formula	symmetry	system	method	electron effective mass m* [m_0]
cesium thallium trichloride	Fm-3m	under biaxial strain of -3% in the (001) plane, other dimensions fixed	r2SCAN	0.26